Calculated properties

crystal; case; functional; remark; QTAIM charge of the attacked Zn center [e]; Bader charge of the leaving oxygen [e]
amorphous Zn2SiO4; reaction Zn-O + HCl → Zn-Cl + H-O of one molecule with one Zn-O bond, at one 1.95 Å bond picked as typical, with the attacked Zn bonded to 4 O, and the leaving O to 1 Si and 2 Zn at angles of 109° and 135° to the bond, before the molecule comes; r²SCAN+rVV10; a learned potential made the glass; 1.37; -1.47
amorphous phase of InGaZnO4; reaction Zn-O + H2 → Zn-H + H-O of one molecule with one Zn-O bond, at one 2.06 Å bond picked as typical, with the attacked Zn bonded to 5 O, and the leaving O to 2 Zn and 2 In at angles of 84°, 115° and 138° to the bond, before the molecule comes; r²SCAN+rVV10; a learned potential made the glass; 1.30; -1.28